* interstitial H near the interface of amorphous Hf0.5Zr0.5O2 on amorphous SiO2, 0.1 Å into the amorphous Hf0.5Zr0.5O2 from interface 1, bonded to 1 O at charge +1, bonded to 1 Hf at charge -1: TASK (remark: one site in one model; shallow levels aren't counted; includes a wider rearrangement of the stack; its depth differs with its charge) stable charge state at the a-Hf0.5Zr0.5O2 VBM 1 e, defect charge state with the Fermi level at the conduction band edge of amorphous Hf0.5Zr0.5O2 -1 e